DFT results

Within LDA, the (110) surface of TiVCrMn (space group F-43m) (6.2 Å film) (remark: doubtful: it includes the strain energy of another functional's geometry) is found to have a surface energy of 3.54 J/m². Pt substituting for Ga in MnGaGe (space group P4/nmm) (1 in 8) was studied in PBEsol, where its density of states within about 0.4 eV of the Fermi level equals 0.525 states/eV per atom, its spin polarisation near the Fermi level equals -24.05 %, its net spin moment of the cell equals 15.01 μB and its largest spin moment on one atom equals 2.005 μB. K<sub>4</sub>Cu<sub>2</sub>SbBi (space group Amm2, #38) was studied in PBEsol, where its computed band gap equals 0.87 eV. The (11-20) surface plane of RbKCd<sub>2</sub>As<sub>2</sub> (rubidium potassium cadmium arsenide) (space group P-3m1, #164) (thickness t = 4.5 Å) was studied in HSE06, where its mean distance to the nearest neighbour equals 2.822 Å, its distance between the film's outermost nuclei equals 6.322 Å and its shortest distance between two atoms equals 2.517 Å.